At the r²SCAN+rVV10 level, a Si atom (bonded to 2 C and 2 N, and to O of the surface) of intact adsorbed SiMe2(NMe2)2 on bare hexagonal La$_{2}$O$_{3}$(0001) surface (adsorbed at an areal density of 0.83/nm²) shows a silicon–carbon bond length of 1.90 angstrom, a min. Si-N bond distance of 1.98 angstrom, a longest Si–N bond length of 1.99 angstrom, a distance from adsorbate Si to the bonded surface O atom of 1.71 angstrom and a height h above the top non-H atom of the adsorbate-free slab of 2.1 angstrom.